A Ga atom (with a share of the trapped electrons; neighbours O at 1.86, 1.90 and 1.98 Å; nearest metal Ga at 2.40 Å; 2.73 Å from the defect) at interstitial H (charge -1; as a hydroxyl; nearest metals Ga at 2.5 Å, Ga at 2.5 Å, Ga at 2.6 Å, Ga at 2.7 Å and Ga at 2.7 Å) in amorphous Ga2O3 (a-Ga2O3) was studied in HSE06 ΔSCF on r2SCAN geometries (remark: not checked against measurements; a learned potential made the glass; metals trap two of the electrons, and in HSE06 such forms are almost never as stable as charge +1; includes a lasting rearrangement of the glass; without the cell's charged background, about 0.2 eV higher per unit of positive charge), where its core-level Ga 2p binding-energy shift (relative to its element's mean in the defect-free film) equals -0.43 eV.
A Ga atom (with a share of the trapped electrons; neighbours O at 1.84, 1.91 and 1.91 Å; nearest metal In at 2.64 Å; 1.71 Å from the defect) at an O vacancy holding one H (charge -1; as H on metal; the missing O was bonded to 1 In, 1 Ga and 1 Zn; nearest metals In at 1.6 Å, Ga at 1.7 Å, Zn at 2.5 Å, Zn at 2.7 Å and Ga at 3.7 Å) in amorphous InGaZnO4 (a-InGaZnO4) was studied in HSE06 ΔSCF on r2SCAN geometries (remark: not checked against measurements; a learned potential made the glass; metals trap two of the electrons, and in HSE06 such forms are almost never as stable as charge +1; without the cell's charged background, about 0.2 eV higher per unit of positive charge), where its core-level Ga 2p binding-energy shift (relative to its element's mean in the defect-free film) equals -0.14 eV.
The nearest metal to an H on metal at an O vacancy holding one H (charge -1; with two electrons trapped on metals) in non-crystalline In–Ga–Zn oxide with [In]:[Ga]:[Zn] = 1:3:2 was studied in LAK ΔSCF on r2SCAN geometries (remark: not checked against measurements; a learned potential made the glass; without the cell's charged background, about 0.2 eV higher per unit of positive charge; some sites may ionize in a larger cell; some sites include a lasting rearrangement of the glass; most sites are probably less stable than at charge +1), where its core-level Ga 2p binding-energy shift (relative to its element's mean in the defect-free film, mean over 10 sites where that is Ga) equals -0.16 eV, its core-level Ga 2p binding-energy shift (relative to its element's mean in the defect-free film, lowest of 10 sites where that is Ga) equals -0.50 eV, its core-level Ga 2p binding-energy shift (relative to its element's mean in the defect-free film, highest of 10 sites where that is Ga) equals 0.10 eV, its core-level Ga 2p binding-energy shift (relative to its element's mean in the defect-free film, mean over the 7 sites where it's bonded to 3 O and 1 H) equals -0.22 eV and its core-level Ga 2p binding-energy shift (relative to its element's mean in the defect-free film, mean over the 3 sites where it's bonded to 4 O and 1 H) equals -0.02 eV.